Computed values

Zn2SeS (Pca21) | a photovoltaic cell's simulation (drift-diffusion, with HSE06's gap and AMSET on r2SCAN's bands) | PCE under a 405 nm laser 67.2 % | fill factor under 405 nm laser illumination 86 % | short-circuit current per unit incident power under 405 nm laser illumination 323 mA/W | open-circuit voltage under 405 nm laser illumination 2.41 V